| Crystal | Case | Functional | Remark | Result |
|---|---|---|---|---|
| amorphous indium gallium oxide with an atomic In:Ga ratio of 1:2 | O atom (bonded to 2 In and 1 Ga; 3.13 Å from the defect) at interstitial H (charge -1; as H on metal; nearest metals In at 1.9 Å, In at 2.0 Å, Ga at 3.2 Å, Ga at 3.2 Å and In at 3.5 Å) | DFT (r2SCAN) | such values missed their lab check; a learned potential made the glass; usually not the lowest form at this charge; includes a lasting rearrangement of the glass | ¹⁷O NMR quadrupolar coupling parameter C_Q 5.67 MHz; asymmetry η_Q of the quadrupole coupling tensor 0.49 |
| amorphous phase of In-Ga-Zn-O with 1:4:1 cation stoichiometry | O atom (bonded to 2 Ga and 1 Zn; 3.33 Å from the defect) at an O vacancy holding two H (charge +2; as one H on metal and a hydroxyl; the missing O was bonded to 2 Ga and 1 Zn; nearest metals Ga at 1.9 Å, Ga at 2.2 Å, Zn at 2.6 Å, Ga at 3.0 Å and Ga at 3.6 Å) | LAK on r²SCAN geometries | such values missed their lab check; a learned potential made the glass | ¹⁷O NMR quadrupolar coupling parameter C_Q 5.49 MHz |
| amorphous indium gallium oxide with an atomic In:Ga ratio of 2:1 | O atom (bonded to 3 In and 1 Ga; 3.44 Å from the defect) at interstitial H (charge -1; as a hydroxyl; nearest metals In at 2.6 Å, In at 2.6 Å, In at 2.8 Å, In at 2.9 Å and In at 3.3 Å) | DFT (r2SCAN) | such values missed their lab check; a learned potential made the glass; metals trap two of the electrons, and in HSE06 such forms are almost never as stable as charge +1 | ¹⁷O NMR quadrupolar coupling parameter C_Q 2.80 MHz; asymmetry η_Q of the quadrupole coupling tensor 0.13 |
| amorphous indium zinc oxide with an atomic In:Zn ratio of 5:1 | O atom (bonded to 3 In; 2.80 Å from the defect) at an O vacancy holding one H (charge +1; as H on metal; the missing O was bonded to 4 In; nearest metals In at 2.1 Å, In at 2.2 Å, In at 2.2 Å, In at 2.4 Å and In at 3.8 Å) | HSE06 on r²SCAN geometries | such values missed their lab check; a learned potential made the glass; includes a lasting rearrangement of the glass | ¹⁷O NMR quadrupolar coupling parameter C_Q 6.49 MHz |
| amorphous gallium zinc oxide with an atomic Ga:Zn ratio of 1:1 | O atom (bonded to 1 Ga and 3 Zn at 1.86 to 2.16 Å), sample 7, generated by quenching, no defect introduced | HSE06 on r²SCAN geometries | such values missed their lab check; a learned potential made the glass | ¹⁷O NMR quadrupolar coupling parameter C_Q -3.29 MHz |